Simulation summary

When Ag2WTe4 (I-42m) is calculated with r²SCAN+rVV10, the ΔE_f is 0.0 eV/atom. We ran DFT-r2SCAN on ScSn2 (P6222) and found that its bulk elastic modulus is 72 GPa. We ran DFT-r2SCAN on NaLiMg3W5N10 (Pm) and found that its net spin moment is 0.0 Bohr magnetons per atom. When the (103) facet of Co5Pt4 (I4/mmm) is calculated with DFT-r2SCAN, the surface energy γ is 2.2 J m⁻². We ran DFT-HSE06 on KCu3Zr2O6 (P63/mcm) and found that its computed band gap is 3.4 eV. We ran DFT-r2SCAN on Zr4TlC3Sb (R3m) and found that its net spin moment is 0.0 Bohr magnetons per atom. We ran HSEsol on Al31Ge2Sb15As16 (P1) and found that its computed E_gap with SO coupling is 1.18 eV, its density is 4.11 g/cm³ and its formation energy with respect to competing phases is 38 meV atom⁻¹. We ran DFT-r2SCAN on CsGa2Ta8Te8 (P4/m) and found that its volume per atom is 28 A^3/atom. We ran DFT-r2SCAN on the (201) facet of YB4 (P4/mbm) and found that its vacuum work function is 3.6 eV. Experiment gives YB4 (phase not stated) a work function of 3.2 eV (1530 to 1890 K, Richardson value, powder cathode on Ta after conditioning, thermionic emission). When the (001) facet of NbMo2O8 (C2/m) is calculated with RPBE, the E_ads(H) from RPBE is 0.32 eV, the E_ads(S) from RPBE is 0.32 eV and the difference in energy of adsorption (H minus S) at the GGA-RPBE level is -0.01 eV. We ran r²SCAN+rVV10 on CrV5F24 (P-1) (remark: the magnetic order is undecided) and found that its maximum on-site magnetic moment is 1.61 μ_B, its magnetisation μ_0M is 0.10 T and its energy by which FM order is favored over the best competing order is -4 meV per magnetic atom. We ran DFT-r2SCAN on CrMn (Pm-3m) and found that its net spin moment is 0.4 Bohr magnetons per atom.